Calculated properties

rhombohedral GeTe (+1.5% shear strain between [0001] and [1-100]) was studied in DFT-r2SCAN, where its softest optical mode frequency at q = 0 (negative if unstable) equals 104.7 cm-1.
SrZnC₂O₆ (R3̄) was studied in DFT-r2SCAN (remark: without LO-TO splitting), where its highest phonon wavenumber at q = 0 (without LO–TO splitting) equals 1420 cm-1.
ZrPtIn₅ (P4/mmm) was studied in DFT-PBEsol, where its electrical resistivity at 300 K equals 51.1 uOhm cm.
Ta₅Ru₃ (Cmmm) was studied in DFT-PBEsol, where its softest optical mode frequency at q = 0 (negative if unstable) equals 96.32 cm-1, its λ equals 0.475 and its mean free path le of conduction electrons at 300 K equals 7.407 nm.
Ta₂Te (P4/nmm) was studied in r2SCAN+D3(BJ), where its density of states N(E) averaged over approximately EF ± 0.2 eV equals 0.701 states/eV per atom.
In₂SnS (I4̄2d) was studied in PET-OMat-S (machine-learned potential), where its elastic tensor component C44 equals 20.38 GPa, its VRH Poisson's ratio equals 0.318, its polycrystalline longitudinal sound velocity equals 3.343 km/s, its polycrystalline transverse sound velocity equals 1.727 km/s and its Debye temperature derived from elastic moduli equals 180.8 K.
In₂BiSbSe₄ (P2/m) was studied in vdW-DF2 (remark: without LO-TO splitting), where its highest phonon wavenumber at q = 0 (without LO–TO splitting) equals 130 cm-1.
TiAu₂Cu (P4/mmm) was studied in DFT-PBEsol, where its formation energy per atom equals -0.27 eV atom⁻¹.
ordered Li₃As₀.₅Sb₀.₅ (P6̄m2) was studied in PET-OMAD-S (machine-learned potential), where its average volume per atom equals 17.5 Å³ per atom.
AgAlSeTe (Cc) was studied in DFT-r2SCAN, where its formation energy per atom equals -0.58 eV atom⁻¹.
TiO (P-62m) (-2.4% biaxial strain in the (10-10) plane, other dimensions held) was studied in DFT-PBEsol, where its density of states N(E) averaged over approximately EF ± 0.2 eV equals 0.133 states/eV per atom, its total energy per atom referenced to zero strain equals 21.98 meV/atom and its mean in-plane normal stress in the tension-positive convention equals -15.40 GPa.
Within MS0, KClF (I4/mmm) is found to have an average volume per atom of 22.2 Å³ per atom.
Within DFT-PBEsol, CaMgAgY (F-43m) (+3.6% uniaxial strain along [110]) (remark: without LO-TO splitting) is found to have a highest phonon wavenumber at q = 0 (without LO–TO splitting) of 233 cm-1.
Within EV93, In₂Al₃As₃P₂ (R3m) (+1% biaxial strain in the (0001) plane) is found to have a calculated min. direct gap of 1.804 eV.
AuAgIn (P4/nmm) was studied in r2SCAN+SOC, where its density of states N(E) averaged over approximately EF ± 0.2 eV equals 0.317 states/eV per atom.
Within PET-MAD-S 1.6 (machine-learned potential), BiSbV₂O₈ (P2) is found to have a softest optical mode frequency at q = 0 (negative if unstable) of 29.78 cm-1.
Within SOGGA, CoCuSn2 (P-3m1) is found to have a density of states N(E) averaged over approximately EF ± 0.4 eV of 0.638 states/eV per atom.
Within N12-SX, Y₂Pt₃NiAl₂ (P3m1) is found to have a density of states N(E) averaged over approximately EF ± 0.2 eV of 0.424 states/eV per atom.
Within DFT (LDA), VSnS₃Te (P3m1) is found to have a magnetic moment of 0.18 μ_B/atom.
BVO₄ (I4̄) was studied in PET-OMat-S (machine-learned potential) (remark: without LO-TO splitting), where its highest phonon wavenumber at q = 0 (without LO–TO splitting) equals 1031 cm-1.
Within vdW-DF3-opt1, ScNbO₄ (F4̄3m) (remark: without LO-TO splitting) is found to have a highest phonon wavenumber at q = 0 (without LO–TO splitting) of 972 cm-1.
YZnNS (R-3m) was studied in r2SCAN+D3(BJ), where its softest optical mode frequency at q = 0 (negative if unstable) equals 55.38 cm-1.
Within DFT-HSE06, Na₂TaNbO₆ (Imm2) is found to have a crystallographic density Dx of 5.618 g/cm³, an avg. NN distance rNN of 2.022 Å, a lattice parameter a of 5.579 Å, a b-axis lattice constant of 7.833 Å, a c of 5.625 Å and a mean Na-site bond distance (CN = 12) of 2.800 Å.
Within DFT-PBEsol, TiZrGe (P4/nmm) is found to have an electrical resistivity at 300 K of 40.8 uOhm cm.